Calculated properties

amorphous phase of In-Ga-Zn-O with 3:1:1 cation stoichiometry, O atom (bonded to 3 In and 1 Zn; 2.81 Å from the defect) at an O vacancy holding one H (charge -1; as H on metal; the missing O was bonded to 2 In and 2 Zn; nearest metals Zn at 1.9 Å, In at 2.2 Å, In at 2.3 Å, Zn at 2.3 Å and Zn at 3.0 Å); r2SCAN (remark: such values missed their lab check; a learned potential made the glass; it may ionize in a larger cell; metals trap two of the electrons, and in HSE06 such forms are almost never as stable as charge +1); ¹⁷O QCC (C_Q): 3.11 MHz; quadrupolar asymmetry: 0.48
am-In2O3, O atom (bonded to 4 In; 3.36 Å from the defect) at interstitial H (charge -1; as H on metal; nearest metals In at 2.0 Å, In at 2.1 Å, In at 2.4 Å, In at 2.8 Å and In at 3.3 Å); LAK on r2SCAN geometries (remark: such values missed their lab check; a learned potential made the glass; usually not the lowest form at this charge; the sign means little, as η is near 1); ¹⁷O QCC (C_Q): -1.27 MHz
amorphous phase of In-Ga-Zn-O with 2:1:2 cation stoichiometry, O atom (bonded to 1 In, 1 Ga and 1 Zn at 1.80 to 2.10 Å), sample 5, generated by quenching, no defect introduced; LAK on r2SCAN geometries (remark: such values missed their lab check; a learned potential made the glass; the sign means little, as η is near 1); ¹⁷O QCC (C_Q): -3.21 MHz
amorphous indium gallium oxide with an atomic In:Ga ratio of 1:1, O atom (bonded to 2 In and 1 Ga at 1.80 to 2.16 Å), sample 5, generated by quenching, no defect introduced; r2SCAN with semicore states (remark: such values missed their lab check; a learned potential made the glass); ¹⁷O QCC (C_Q): 5.31 MHz
amorphous indium gallium oxide with an atomic In:Ga ratio of 2:1, O atom (bonded to 3 In and 1 Ga; 2.36 Å from the defect) at an O vacancy holding two H (charge 0; as two H on metals; the missing O was bonded to 2 In and 2 Ga; nearest metals In at 1.9 Å, Ga at 2.1 Å, In at 2.1 Å, Ga at 2.9 Å and Ga at 3.4 Å); r2SCAN (remark: such values missed their lab check; a learned potential made the glass; includes a lasting rearrangement of the glass); ¹⁷O QCC (C_Q): -1.93 MHz; quadrupolar asymmetry: 0.58
amorphous indium gallium oxide with an atomic In:Ga ratio of 1:2, O atom (bonded to 3 In and 1 Ga at 1.93 to 2.56 Å), sample 5, generated by quenching, no defect introduced; r2SCAN with semicore states (remark: such values missed their lab check; a learned potential made the glass); ¹⁷O QCC (C_Q): 3.45 MHz
amorphous Ga2O3, O atom (bonded to 3 Ga; 2.83 Å from the defect) at an O vacancy with one H 2.9 Å away (charge -1; as H on metal; the missing O was bonded to 3 Ga; the metals nearest to the vacant site are Ga at 1.3 Å, Ga at 1.6 Å, Ga at 2.6 Å, Ga at 3.5 Å and Ga at 3.5 Å); HSE06 on r2SCAN geometries (remark: such values missed their lab check; a learned potential made the glass; metals trap two of the electrons); ¹⁷O QCC (C_Q): 5.55 MHz
amorphous phase of In-Ga-Zn-O with 1:4:1 cation stoichiometry, O atom (bonded to 1 In, 1 Ga and 1 Zn; 3.11 Å from the defect) at an O vacancy holding one H (charge +1; as H on metal; the missing O was bonded to 1 In, 1 Ga and 2 Zn; nearest metals Zn at 1.9 Å, Zn at 1.9 Å, In at 2.2 Å, Ga at 2.5 Å and Ga at 3.6 Å); HSE06 on r2SCAN geometries (remark: such values missed their lab check; a learned potential made the glass); ¹⁷O QCC (C_Q): 5.11 MHz
amorphous gallium zinc oxide with an atomic Ga:Zn ratio of 1:1, O atom (bonded to 1 Ga and 2 Zn; 2.98 Å from the defect) at an O vacancy with one H 2.2 Å away (charge -1; as H on metal; the missing O was bonded to 1 Ga and 3 Zn; the metals nearest to the vacant site are Zn at 1.5 Å, Zn at 1.9 Å, Zn at 2.1 Å, Ga at 2.3 Å and Ga at 3.4 Å); LAK on r2SCAN geometries (remark: such values missed their lab check; a learned potential made the glass; the structure isn't a minimum in HSE06; metals trap two of the electrons); ¹⁷O QCC (C_Q): 4.26 MHz
amorphous gallium zinc oxide with an atomic Ga:Zn ratio of 1:5, O atom (bonded to 1 Ga and 3 Zn; 3.57 Å from the defect) at an O vacancy holding one H (charge -1; as H on metal; the missing O was bonded to 2 Ga and 1 Zn; nearest metals Ga at 1.6 Å, Zn at 2.0 Å, Ga at 2.9 Å, Zn at 3.0 Å and Zn at 3.3 Å); HSE06 on r2SCAN geometries (remark: such values missed their lab check; a learned potential made the glass; metals trap two of the electrons, and in HSE06 such forms are almost never as stable as charge +1); ¹⁷O QCC (C_Q): -2.92 MHz
amorphous indium zinc oxide with an atomic In:Zn ratio of 1:3, O atom (neighbours Zn at 1.95 Å (which has 4 O), In at 2.06 Å (5 O), In at 2.11 Å (6 O), Zn at 2.25 Å (4 O); 2.61 Å from the defect) at an O vacancy with one H 2.1 Å away (charge -1; as H on metal; the missing O was bonded to 2 In and 2 Zn; the metals nearest to the vacant site are Zn at 1.7 Å, In at 2.0 Å, Zn at 2.3 Å, In at 2.6 Å and Zn at 2.6 Å); r2SCAN (remark: such values missed their lab check; a learned potential made the glass; it may ionize in a larger cell; metals trap two of the electrons, and in HSE06 such forms are almost never as stable as charge +1); ¹⁷O QCC (C_Q): -2.06 MHz; quadrupolar asymmetry: 0.66
amorphous gallium zinc oxide with an atomic Ga:Zn ratio of 5:1, O atom (bonded to 3 Ga; 3.76 Å from the defect) at interstitial H (charge +1; as a hydroxyl; nearest metals Ga at 2.4 Å, Ga at 2.4 Å, Ga at 2.8 Å, Zn at 2.9 Å and Ga at 3.0 Å); HSE06 on r2SCAN geometries (remark: such values missed their lab check; a learned potential made the glass); ¹⁷O QCC (C_Q): 5.52 MHz
amorphous phase of In-Ga-Zn-O with 1:3:2 cation stoichiometry, O atom (bonded to 2 Ga and 2 Zn; to 2 Ga and 1 Zn without the defect; 3.79 Å from the defect) at an O vacancy (charge +2; the missing O was bonded to 2 Ga; nearest metals Ga at 1.6 Å, Ga at 2.7 Å, Zn at 2.8 Å, Ga at 3.1 Å and In at 3.5 Å); HSE06 on r2SCAN geometries (remark: such values missed their lab check; a learned potential made the glass; includes a lasting rearrangement of the glass); ¹⁷O QCC (C_Q): 1.56 MHz
amorphous In-Ga oxide (In:Ga = 1:5), O atom (bonded to 3 In and 1 Ga at 1.89 to 2.33 Å), defect-free, quenched sample 7; r2SCAN with semicore states (remark: such values missed their lab check; a learned potential made the glass); ¹⁷O QCC (C_Q): -2.19 MHz
amorphous gallium zinc oxide with an atomic Ga:Zn ratio of 2:1, O atom (bonded to 2 Ga and 1 Zn; 2.18 Å from the defect) at interstitial H (charge -1; as a hydroxyl; nearest metals Ga at 2.4 Å, Zn at 2.5 Å, Zn at 2.7 Å, Ga at 3.2 Å and Ga at 3.2 Å); HSE06 on r2SCAN geometries (remark: such values missed their lab check; a learned potential made the glass; metals trap two of the electrons); ¹⁷O QCC (C_Q): 4.33 MHz
amorphous phase of In-Ga-Zn-O with 10:1:1 cation stoichiometry, O atom (bonded to 4 In; 3.74 Å from the defect) at an O vacancy holding one H (charge +1; as H on metal; the missing O was bonded to 1 In, 1 Ga and 1 Zn; nearest metals Ga at 1.8 Å, Zn at 2.0 Å, In at 2.2 Å, In at 3.3 Å and In at 3.7 Å); r2SCAN (remark: such values missed their lab check; a learned potential made the glass; the structure isn't a minimum in HSE06); ¹⁷O QCC (C_Q): 2.57 MHz; quadrupolar asymmetry: 0.67
amorphous phase of In-Ga-Zn-O with 3:1:2 cation stoichiometry, O atom (bonded to 3 In and 1 Zn; 2.65 Å from the defect) at an O vacancy (charge +2; the missing O was bonded to 2 In and 1 Zn; nearest metals Zn at 2.2 Å, In at 2.3 Å, In at 2.4 Å, Zn at 2.7 Å and In at 3.0 Å); r2SCAN (remark: such values missed their lab check; a learned potential made the glass; includes a lasting rearrangement of the glass); ¹⁷O QCC (C_Q): 3.25 MHz; quadrupolar asymmetry: 0.82
amorphous phase of In-Ga-Zn-O with 4:1:1 cation stoichiometry, O atom (bonded to 3 In; to 4 In without the defect; 3.28 Å from the defect) at interstitial H (charge -1; as a hydroxyl; nearest metals Zn at 2.4 Å, In at 2.5 Å, Zn at 2.7 Å, In at 2.8 Å and In at 3.0 Å); HSE06 on r2SCAN geometries (remark: such values missed their lab check; a learned potential made the glass; it may ionize in a larger cell; metals trap two of the electrons, and in HSE06 such forms are almost never as stable as charge +1; the sign means little, as η is near 1); ¹⁷O QCC (C_Q): 4.06 MHz
amorphous In-Zn oxide (In:Zn = 5:1), O atom (bonded to 4 In at 2.14 to 2.29 Å), defect-free, quenched sample 7; LAK on r2SCAN geometries (remark: such values missed their lab check; a learned potential made the glass); ¹⁷O QCC (C_Q): -1.07 MHz
amorphous In-Ga-Zn oxide (In:Ga:Zn = 2:3:1), O atom (bonded to 2 In and 1 Ga; 2.82 Å from the defect) at an O vacancy (charge +2; the missing O was bonded to 1 In and 2 Ga; nearest metals Ga at 2.2 Å, In at 2.2 Å, Ga at 2.8 Å, Zn at 3.0 Å and In at 3.1 Å); LAK on r2SCAN geometries (remark: such values missed their lab check; a learned potential made the glass); ¹⁷O QCC (C_Q): 5.51 MHz
amorphous indium zinc oxide with an atomic In:Zn ratio of 1:5, O atom (bonded to 2 In and 2 Zn; 2.83 Å from the defect) at interstitial H (charge -1; as H on metal; nearest metals Zn at 1.7 Å, In at 1.9 Å, Zn at 2.7 Å, Zn at 2.8 Å and Zn at 3.0 Å); HSE06 on r2SCAN geometries (remark: such values missed their lab check; a learned potential made the glass; usually not the lowest form at this charge; includes a lasting rearrangement of the glass); ¹⁷O QCC (C_Q): 2.11 MHz
amorphous indium zinc oxide with an atomic In:Zn ratio of 1:2, O atom (bonded to 3 In and 1 Zn; to 2 In and 1 Zn without the defect; 2.81 Å from the defect) at an O vacancy (charge +2; the missing O was bonded to 2 In and 1 Zn; nearest metals In at 2.1 Å, Zn at 2.2 Å, In at 2.3 Å, Zn at 2.6 Å and Zn at 3.2 Å); r2SCAN (remark: such values missed their lab check; a learned potential made the glass); ¹⁷O QCC (C_Q): -2.59 MHz; quadrupolar asymmetry: 0.73
amorphous phase of In-Ga-Zn-O with 1:1:4 cation stoichiometry, O atom (bonded to 1 In and 3 Zn at 1.95 to 2.13 Å), sample 6, generated by quenching, no defect introduced; r2SCAN with semicore states (remark: such values missed their lab check; a learned potential made the glass); ¹⁷O QCC (C_Q): -3.43 MHz
amorphous indium zinc oxide with an atomic In:Zn ratio of 2:1, O atom (bonded to 2 In and 2 Zn; to 1 In and 2 Zn without the defect; 3.02 Å from the defect) at interstitial H (charge -1; as a hydroxyl; nearest metals In at 2.2 Å, In at 2.5 Å, Zn at 2.5 Å, In at 2.9 Å and Zn at 3.2 Å); HSE06 on r2SCAN geometries (remark: such values missed their lab check; a learned potential made the glass; it may ionize in a larger cell; metals trap two of the electrons, and in HSE06 such forms are almost never as stable as charge +1); ¹⁷O QCC (C_Q): -3.28 MHz
amorphous phase of In-Ga-Zn-O with 2:1:3 cation stoichiometry, O atom (bonded to 3 In and 1 Ga; to 3 In without the defect; 3.01 Å from the defect) at interstitial H (charge -1; as H on metal; nearest metals Zn at 1.6 Å, In at 1.9 Å, In at 3.1 Å, In at 3.3 Å and Zn at 3.5 Å); LAK on r2SCAN geometries (remark: such values missed their lab check; a learned potential made the glass; usually not the lowest form at this charge); ¹⁷O QCC (C_Q): -1.71 MHz
amorphous Ga-Zn oxide (Ga:Zn = 1:2), O atom (bonded to 1 Ga and 2 Zn at 1.83 to 1.96 Å), defect-free, quenched sample 3; r2SCAN with semicore states (remark: such values missed their lab check; a learned potential made the glass); ¹⁷O QCC (C_Q): 4.42 MHz
amorphous phase of In-Ga-Zn-O with 1:3:6 cation stoichiometry, O atom (bonded to 1 In and 3 Zn; 3.65 Å from the defect) at an O vacancy with one H 2.3 Å away (charge -1; as H on metal; the missing O was bonded to 1 Ga and 3 Zn; the metals nearest to the vacant site are Ga at 1.5 Å, Zn at 1.7 Å, Zn at 1.7 Å, Zn at 2.6 Å and In at 3.4 Å); r2SCAN (remark: such values missed their lab check; a learned potential made the glass; metals trap two of the electrons, and in HSE06 such forms are almost never as stable as charge +1); ¹⁷O QCC (C_Q): -2.31 MHz; quadrupolar asymmetry: 0.06
amorphous In-Ga-Zn oxide (In:Ga:Zn = 5:1:6), O atom (bonded to 2 In and 1 Ga; 3.86 Å from the defect) at an O vacancy (charge 0; the missing O was bonded to 2 In and 2 Zn; nearest metals In at 1.7 Å, Zn at 1.7 Å, In at 2.4 Å, Zn at 2.7 Å and Zn at 3.1 Å); HSE06 on r2SCAN geometries (remark: such values missed their lab check; a learned potential made the glass); ¹⁷O QCC (C_Q): 4.27 MHz
amorphous In-Ga-Zn oxide (In:Ga:Zn = 3:2:1), O atom (bonded to 4 In; 3.08 Å from the defect) at an O vacancy holding one H (charge -1; as H on metal; the missing O was bonded to 2 In and 1 Ga; nearest metals In at 1.9 Å, In at 2.1 Å, Ga at 2.4 Å, Ga at 3.3 Å and Ga at 3.4 Å); LAK on r2SCAN geometries (remark: such values missed their lab check; a learned potential made the glass; it may ionize in a larger cell; metals trap two of the electrons, and in HSE06 such forms are almost never as stable as charge +1; the sign means little, as η is near 1); ¹⁷O QCC (C_Q): -1.33 MHz
amorphous In-Ga-Zn oxide (In:Ga:Zn = 1:1:2), O atom (bonded to 1 In and 3 Zn at 1.87 to 2.16 Å), defect-free, quenched sample 7; LAK on r2SCAN geometries (remark: such values missed their lab check; a learned potential made the glass); ¹⁷O QCC (C_Q): 1.87 MHz